First-principles data

When W3MoSe8 (Imm2) (-3% (010) biaxial strain) is calculated with PBE+D3(BJ), the lattice constant a is 3.182 Å, the lattice constant b is 25.85 Å, the lattice constant c is 5.512 Å, the density is 9.370 g/cm³, the mean distance to the nearest neighbour is 2.517 Å and the shortest distance from Mo to its first shell of neighbours is 2.512 Å.

We ran DFT (r2SCAN) on LiLaV2O7 (I-4m2) (uniaxially strained by +3% along [110]) and found that its lattice constant a is 3.720 Å, its lattice constant c is 18.69 Å, its density is 4.621 g/cm³, its mean distance to the nearest neighbour is 1.906 Å, its shortest distance from La to its first shell of neighbours is 2.588 Å and its longest distance from La to its first shell of neighbours is 2.672 Å.

When a 2D sheet of gallium telluride is calculated with DFT (PBEsol), the lattice constant a is 4.051 Å, the mean distance to the nearest neighbour is 2.544 Å, the height between the outermost atoms is 4.971 Å, the shortest distance from Ga to its first shell of neighbours is 2.425 Å and the longest distance from Ga to its first shell of neighbours is 2.663 Å.

We ran DFT (PBEsol) on IrCoAl4 (Cmmm) (uniaxially strained by -1.5% along [100]) and found that its lattice constant a is 5.336 Å, its lattice constant b is 8.409 Å, its lattice constant c is 4.185 Å, its density is 6.351 g/cm³, its mean distance to the nearest neighbour is 2.472 Å and its shortest distance from Ir to its first shell of neighbours is 2.490 Å.

We ran rev-vdW-DF2 on MoReS4 (P-6m2) and found that its lattice constant a is 3.175 Å, its lattice constant c is 12.14 Å, its density is 6.428 g/cm³ and its mean distance to the nearest neighbour is 2.408 Å.

We ran DFT (r2SCAN) on Si2CGe (P-4m2) and found that its lattice constant a is 3.484 Å, its lattice constant c is 9.938 Å, its density is 3.878 g/cm³, its mean distance to the nearest neighbour is 2.108 Å, its shortest distance from Ge to its first shell of neighbours is 2.289 Å and its longest distance from Ge to its first shell of neighbours is 2.303 Å.

Experimentally, Ta (Im-3m) has a = 3.303 Å (body-centered cubic, 293 K) and a density of 16.6 g/cm³ (bulk). When bcc tantalum is calculated with DFT (r2SCAN), the lattice constant a is 3.308 Å, the density is 16.60 g/cm³, the mean distance to the nearest neighbour is 2.865 Å, the shortest distance from Ta to its first shell of neighbours is 2.865 Å and the longest distance from Ta to its first shell of neighbours is 2.865 Å.

We ran DFT (PBE) on Ge2Si3C3Sn2 (R3m) and found that its lattice constant a is 3.627 Å, its lattice constant c is 45.20 Å, its density is 4.865 g/cm³ and its mean distance to the nearest neighbour is 2.107 Å.

We ran DFT (PBEsol) on Sc5InN6 (C2/m) and found that its lattice constant a is 5.519 Å, its lattice constant b is 9.554 Å, its lattice constant c is 5.517 Å, its density is 5.132 g/cm³, its mean distance to the nearest neighbour is 2.202 Å and its β of the conventional cell is 109.5 °.

When CSi3 (P-4m2) is calculated with DFT (PBEsol), the lattice constant a is 3.411 Å, the lattice constant c is 5.002 Å, the density is 2.747 g/cm³, the mean distance to the nearest neighbour is 2.051 Å, the shortest distance from Si to its first shell of neighbours is 1.977 Å and the longest distance from Si to its first shell of neighbours is 2.272 Å.

When Cd2SeTe (Cm) (-2% biaxial strain in the (001) plane) is calculated with DFT (PBEsol), the lattice constant a is 22.62 Å, the lattice constant b is 4.363 Å, the lattice constant c is 7.393 Å, the density is 5.891 g/cm³, the mean distance to the nearest neighbour is 2.675 Å and the shortest distance from Te to its first shell of neighbours is 2.755 Å.

When Sn9Si7 (Cm) (+3.6% (001) biaxial strain) is calculated with DFT (PBEsol), the lattice constant a is 8.887 Å, the lattice constant b is 8.859 Å, the lattice constant c is 11.69 Å, the density is 4.564 g/cm³, the mean distance to the nearest neighbour is 2.597 Å and the shortest distance from Si to its first shell of neighbours is 2.439 Å.

We ran DFT (r2SCAN) on Nb2CN (C2/m) and found that its lattice constant a is 10.44 Å, its lattice constant b is 3.139 Å, its lattice constant c is 5.469 Å, its density is 7.982 g/cm³, its mean distance to the nearest neighbour is 2.203 Å and its β of the conventional cell is 100.3 °.

When TiMo (Cmmm) (uniaxially strained by -0.5% along [010]) is calculated with DFT (PBE), the lattice constant a is 3.179 Å, the lattice constant b is 4.643 Å, the lattice constant c is 4.314 Å, the density is 7.500 g/cm³, the mean distance to the nearest neighbour is 2.679 Å and the shortest distance from Ti to its first shell of neighbours is 2.679 Å.

When CoCuAl2 (R3m) is calculated with DFT (PBEsol), the lattice constant a is 2.716 Å, the lattice constant c is 24.41 Å, the density is 5.637 g/cm³ and the mean distance to the nearest neighbour is 2.465 Å.

We ran DFT (PBE) on Hf4CN3 (Cmmm) and found that its lattice constant a is 6.473 Å, its lattice constant b is 9.150 Å, its lattice constant c is 3.236 Å, its density is 13.31 g/cm³, its mean distance to the nearest neighbour is 2.277 Å and its shortest distance from C to its first shell of neighbours is 2.263 Å.

When ScTaB4 (Pmmm) (-0.5% (001) biaxial strain) is calculated with DFT (PBE), the lattice constant a is 3.084 Å, the lattice constant b is 3.378 Å, the lattice constant c is 5.392 Å, the density is 7.956 g/cm³, the mean distance to the nearest neighbour is 2.008 Å and the shortest distance from B to its first shell of neighbours is 1.783 Å.

When Nb6AsP5 (Imm2) (+2.4% uniaxial strain along [010]) is calculated with DFT (PBEsol), the lattice constant a is 3.315 Å, the lattice constant b is 10.24 Å, the lattice constant c is 11.27 Å, the density is 6.837 g/cm³, the mean distance to the nearest neighbour is 2.523 Å and the shortest distance from Nb to its first shell of neighbours is 2.494 Å.

When Pr2NiPtO6 (P2_1/c) is calculated with PBE+U, the lattice constant a is 5.510 Å, the lattice constant b is 5.799 Å, the lattice constant c is 9.624 Å and the β of the conventional cell is 124.9 °.

We ran DFT (r2SCAN) on SnSi3Ge4 (Cm) (-0.75% biaxial strain in the (100) plane) and found that its lattice constant a is 14.97 Å, its lattice constant b is 3.970 Å, its lattice constant c is 6.899 Å, its density is 4.500 g/cm³, its mean distance to the nearest neighbour is 2.421 Å and its shortest distance from Ge to its first shell of neighbours is 2.403 Å.

In experiments on Cu2P2O7 (C2/c) at ambient pressure, the density is 4.15 g/cm³. We ran DFT (PBEsol) on β-copper pyrophosphate (P = 6 GPa) and found that its lattice constant a is 6.711 Å, its lattice constant b is 8.037 Å, its lattice constant c is 4.467 Å, its density is 4.370 g/cm³, its mean distance to the nearest neighbour is 1.596 Å and its shortest distance from O to its first shell of neighbours is 1.517 Å.

We ran DFT (PBE) on InGaAl2O6 (Cm) (-1.5% (100) biaxial strain) and found that its lattice constant a is 12.68 Å, its lattice constant b is 3.048 Å, its lattice constant c is 5.860 Å, its density is 5.025 g/cm³, its mean distance to the nearest neighbour is 1.857 Å and its shortest distance from O to its first shell of neighbours is 1.763 Å.

When ScCu3In2O6 (C2/m) is calculated with DFT (PBEsol), the lattice constant a is 17.06 Å, the lattice constant b is 3.275 Å, the lattice constant c is 6.031 Å, the density is 5.815 g/cm³, the mean distance to the nearest neighbour is 1.905 Å and the β of the conventional cell is 108.0 °.

We ran DFT (PBEsol) on LuVIn (Fmm2) (-1.5% (010) biaxial strain) and found that its lattice constant a is 4.742 Å, its lattice constant b is 4.874 Å, its lattice constant c is 10.47 Å, its density is 9.353 g/cm³, its mean distance to the nearest neighbour is 2.851 Å and its shortest distance from Lu to its first shell of neighbours is 2.917 Å.